Computed values

With r²SCAN+D3(BJ)+SOC, we obtain for Sb on the Ti site in δ′-Ti2N (on 1 of 20 sublattice sites) a density of electronic states g(E) within roughly 0.4 eV on either side of the Fermi level of 0.528 states/eV per atom. Calculations on a neutral vacancy on the Zn sublattice in ScPtZn (P31m, trigonal) (simulation box of 27 atoms) with r²SCAN+D3(BJ) yield a density of electronic states g(E) within roughly 0.4 eV on either side of the Fermi level of 0.622 states/eV per atom.